Simulation summary

At the OFR2 level, a neutral missing vanadium atom (14-fold site) in V$_{6}$Ge$_{2}$P [P31m] (27-atom cell) shows a density of states within about 0.4 eV of the Fermi level of 0.785 states/eV per atom.
At the DFT-PBEsol level, Mn substituting for Ni in Ti2Ni2Zn3 [R-3m] (1 in 8) shows a density of states within about 0.4 eV of the Fermi level of 0.555 states/eV per atom.
According to TASK, BaLaTi$_{2}$O$_{6}$ [P4/mmm] has a density of states within about 0.4 eV of the Fermi level of 0.279 states/eV per atom.
At the BEEF-vdW level, ZrTiTa2N4 [Pmm2] shows a density of states within about 0.4 eV of the Fermi level of 0.379 states/eV per atom.
According to DFT (LDA), phosphorus substituting for arsenic in La$_{4}$GeAs$_{2}$ [I-42d] (1 in 8) has a density of states within about 0.4 eV of the Fermi level of 0.774 states/eV per atom.
At the rVV10 level, AgCu2AuSn2 [C2/c] shows a density of states within about 0.4 eV of the Fermi level of 0.334 states/eV per atom.
According to optB88-vdW, a neutral palladium-on-tellurium antisite defect (site 1 of 2) in SrPdTe [P-6m2] (36-atom cell) has a density of states within about 0.4 eV of the Fermi level of 0.148 states/eV per atom.
According to mBEEF, TiNb5Rh4Cu4Al2 [Fmm2] has a density of states within about 0.4 eV of the Fermi level of 0.718 states/eV per atom.
According to r2SCAN+SOC, lead substituting for indium in La$_{3}$RhIn$_{3}$Si$_{2}$ [P31m] (1 in 9) has a density of states within about 0.4 eV of the Fermi level of 0.433 states/eV per atom.
At the DFT (r2SCAN) level, a neutral In vacancy in Zr8In2C3N3 [P-3m1] (48-atom cell) shows a density of states within about 0.4 eV of the Fermi level of 0.332 states/eV per atom.
According to DFT (r2SCAN), YbPt$_{2}$B [P6$_{2}$22] (remark: doubtful: the average over energy may be far from the value at the Fermi level itself, and can even change the other way) has a density of states within about 0.4 eV of the Fermi level of 3.856 states/eV per atom.
According to DFT (r2SCAN), Pt8PdCu2 [P-1] has a density of states within about 0.4 eV of the Fermi level of 1.113 states/eV per atom.